Simulation summary

interstitial N at the Σ3 (112)[11̄0] symmetric tilt grain boundary in CsCl-type RuAl (1.15 solute atoms per nm²) was studied in RPBE (remark: not checked against measurements), where its E_seg (best site, relative to the matching site in bulk RuAl, negative if bound) equals -0.96 eV.